DFT results

r2SCAN+rVV10 gives a single nickel atom on the (111) face of palladium (remark: this method missed its lab check on metal adatoms; the slab's magnetism may be an artefact) an adsorption energy referenced to the isolated gas-phase atom (negative if bound) of -3.790 eV.
RPBE gives Ti diffusion along the Σ17 (530)[001] symmetric tilt grain boundary in bcc Mo (remark: the same calculation in r2SCAN missed its lab check; may depend on the cell's width) a change in diffusion activation energy from bulk to boundary (direction of lowest activation energy) of -1.52 eV and a lowest grain-boundary diffusion activation energy relative to bulk, including the segregation energy of -1.43 eV.
PBEsol gives random substitution of aluminum by germanium in ruthenium monoaluminide in Pm-3m (11.8 per 100 lattice sites, or 24% of the Al sites) a shortest Ge–Ge distance of 3.00 Å, a shortest Ge–Al distance of 2.92 Å, a shortest Ge–Ru distance of 2.49 Å, a shortest Al–Al distance of 2.89 Å, a shortest Al–Ru distance of 2.52 Å and a shortest Ru–Ru distance of 2.87 Å.
HSE06 ΔSCF on r2SCAN+rVV10 geometries predicts that a Si atom (bonded to 3 H and N, and to O of the surface) of intact adsorbed trisilylamine on clean monoclinic ZrO2(-111) slab (coverage 0.75 per nm²) (remark: its lab check passed, but had no case like this; at best metastable, as a reacted form is lower) has an E_B(Si 2p3/2) (adsorbate-free surface E_vac = 0, calibrated to one experimental line) of 105.77 eV.
r2SCAN on HSE06 geometries gives the carbon–boron complex (C_N–B_Al) in aluminium nitride (charge 0, spin 1/2, about C1 symmetry, nucleus: Al with 3 N at 1.87 to 1.88 Å and 1 C at 2.10 Å, 2.1 Å from the atom with the most spin) a quadrupole coupling constant C_Q(²⁷Al) of 10.1 MHz and a N↑ − N↓ in the atom's Voronoi cell of 0.084 electrons.
rev-vdW-DF2 gives atomic Pt on a single PtSe2 sheet (1T polytype, isolated adatom) (remark: the same calculation in r2SCAN+rVV10 missed its lab check on metal adatoms) an adsorption energy referenced to the isolated gas-phase atom (negative if bound) of -3.216 eV.
RPBE//rev-vdW-DF2 predicts that the reaction Ni(CO)2* → Ni(CO)* + CO* on Al-terminated Ni2Al3(10-11) (remark: this method puts whole depositions too far uphill) has a reaction energy for separately adsorbed reactants and products of 0.59 eV.
PBEsol predicts that the band of the O-H stretch of weakly hydrogen-bonded OH bonded to Si (one mode per cell) at the reacting site before the step O-MoCl4* + N2H4 → O-MoCl3(NHNH2)* + HCl (earlier: MoCl5 binds at O-H and loses Cl as HCl) on hydroxylated α-cristobalite SiO2(101) (single silanols, 4.9 OH/nm²) (1.6 nm² cell) has a ⟨d⟩ of the stretching bonds of 0.984 Å.
rev-vdW-DF2//r2SCAN+rVV10 gives the etch step (*Si)Si(OH)3 + HF(g) → *SiH + SiF(OH)3(g) (HF breaking the last Si-Si back bond; once the site has reacted with 2 H2O) on Si(110), with one H on each top Si atom (1.25 nm² cell) (remark: r2SCAN+rVV10 missed its lab check on barriers; may include the relief of strain in an etched pit) a backward barrier from the surface-bound products of 4.09 eV.
TASK on r2SCAN geometries predicts that MgZnO2 (Pmc21) with 12.5% of the Zn sites occupied by W (2.6×10²¹ cm⁻³) (ordered alloy, periodic array of neutral dopants, at the undoped r2SCAN lattice, site symmetry m, no spin-orbit coupling) (remark: not checked against measurements; the host is distorted throughout the cell; another form is close in energy, and other methods may prefer it; the valence band edge is ill-defined) has a calculated mean energy of the majority-spin W d level in the gap above the valence band edge of 2.76 eV, a calculated bottom of the majority-spin W d level in the gap, above the valence band edge of 2.65 eV, a calculated E_top of the majority-spin W d gap level − E_VBM of 2.87 eV, a filling of the majority-spin tungsten d level in the gap of 100 % and a W weight of the majority-spin W d level in the band gap of 73 %.
HSE06 predicts that the zirconium–chlorine complex (Zr_Al–Cl_O) in α-aluminium oxide (charge +1, spin 1/2, about C1 symmetry, nucleus: Cl with 3 Al at 2.13 to 2.27 Å and 1 Zr at 2.39 Å, part of the defect, 2.39 Å from the atom with the most spin) (remark: the isotropic part lacks core polarization; in a test radical the isotropic part was over 25% off the all-electron value) has a smallest-magnitude principal value of the ³⁵Cl hyperfine tensor of 0.92 MHz, a ³⁵Cl principal hyperfine coupling constant of intermediate magnitude of -1.61 MHz and a chlorine-35 hyperfine interaction principal value of greatest magnitude of -3.76 MHz.
r2SCAN gives interstitial H in amorphous Ga-Zn oxide (Ga:Zn = 1:1) (162-atom sample no. 5, Fermi level at the conduction band minimum, against ½H2) (remark: a learned potential made the glass; the activation energy is too high, to judge by measurements) an E_f + E_m (lowest formation energy, long-range migration barrier), q = +1 of 0.46 eV.